Simulation summary

TiMnFePt in F-43m by DFT (PBEsol) -> N(E) within ~0.2 eV of E_F 0.471 states/eV per atom, mean Fermi velocity ⟨v_F⟩ 3.001 10⁵ m/s, spin polarisation near the Fermi level 42.75 %, isotropic shear modulus μ (Hill approximation) 58.89 GPa, aggregate Young's modulus Y (VRH) 160.8 GPa, C11 237.7 GPa
ErPd₂Sn, (110)-oriented slab, roughly 9 Å in thickness, outermost Er sites occupied by Li by DFT (r2SCAN) (remark: doubtful) -> N(E) within ~0.2 eV of E_F 0.678 states/eV per atom, spin polarisation near the Fermi level -41.33 %
CaScS2 in R-3m, Cd substituting for Ca, 1 in 7 by TPSS -> N(E) within ~0.4 eV of E_F 0.443 states/eV per atom
BaSiSe₃ in #12 by DFT (PBEsol) (remark: doubtful) -> hole effective mass (harmonic mean over directions) 0.759 m₀